Calculated properties

formula; space group; theory; remark; result
Na₂Te(110) grown on InGaZnO₄(112̄0); -; r²SCAN+rVV10 with HSE06 band edges; -; "valence offset (film less substrate) 1.35 eV; conduction offset (film less substrate) 1.08 eV"
ZrAl2Si; I-4m2; r²SCAN; -; mass that the first step takes up as Al 15.6 %
Ta(110) on top of B-type pentoxide-structured Ta₂O₅(110); -; r²SCAN+rVV10; this method failed a lab check: a work of adhesion's change between two substrates; "work of separation 2.00 J/m²; work of adhesion (at most twice the metal's surface energy) 2.00 J/m²; contact angle 108 degrees"
monolayer GaSe on RuO2(110); -; r²SCAN+rVV10; -; "unrelaxed work of separation 0.357 J/m²; spacing 2.34 Å; work function of the contact 5.46 eV; change of vacuum level on adding the sheet -0.0796 eV"